Co_3/NH-TiN(111) (full NH layer on the next N sites), most stable cluster geometry obtained, surface reaction not included
functional: r2SCAN+rVV10
remark: this method missed its lab check; an idealized termination; the reference is hcp Co, though this method puts fcc lower
E_f/atom, referenced to the bulk metal: 1.52 eV

Cu cluster of 5 atoms on the Si(111) surface, each top Si site bearing a single CH3, most stable cluster geometry obtained, surface reaction not included
functional: PBEsol
remark: the same calculation in r2SCAN+rVV10 missed its lab check; may include a change of the surface itself; a cluster changed between flat and heaped in this method; the flat form may be barely stable, or a saddle
E_f/atom, referenced to the bulk metal: 1.99 eV
cluster binding energy per atom with respect to atoms in vacuum (> 0 if bound): 2.09 eV
fragmentation energy into adsorbed clusters of 3 and 2 atoms: 2.26 eV

Mo6 supported on trimethylsilylated α-cristobalite SiO2(101) with OSiMe3 and OH surface densities of 2.4 and 2.4 nm⁻², respectively, most stable cluster geometry obtained, surface reaction not included
functional: r2SCAN+rVV10
remark: this method missed its lab check; may include a change of the surface itself; an atom lies within the surface; rests on an intact structure that is metastable against reacting with the surface
E_f/atom, referenced to the bulk metal: 3.04 eV
cluster binding energy per atom with respect to atoms in vacuum (> 0 if bound): 2.95 eV
fragmentation energy into adsorbed clusters of 4 and 2 atoms: 4.51 eV
fragmentation energy into adsorbed clusters of 3 and 3 atoms: 6.24 eV